Formula & System & Theory & Remark & Mean harmonic wavenumber weighted by IR intensity [cm^-1] \\
\hline
(101)-oriented alpha-cristobalite SiO2 with 4.9 Q3 Si-OH surface sites per nm² & band of the bend of OH bonded to Si (mixed with the Si-O stretch of OH bonded to Si; motion of the slab's own bonds; 2 modes per cell) at the reacting site before the step O-H* + SiMe3(NC4H8) → O-SiMe2(NC4H8)* + CH4, cell area 1.6 nm² & r2SCAN+rVV10 & such values missed their lab check in r2SCAN+rVV10 & 982 \\